Simulation summary

We ran HSE06 + SOC on electrons in the conduction band of AuTe2Cl (Cmcm) and found that its highest power factor normalised by the relaxation time at 300 K is 19 ×10¹⁰ W/(m K² s), its highest power factor normalised by the relaxation time at 600 K is 49 ×10¹⁰ W/(m K² s) and its highest power factor normalised by the relaxation time at 900 K is 72 ×10¹⁰ W/(m K² s).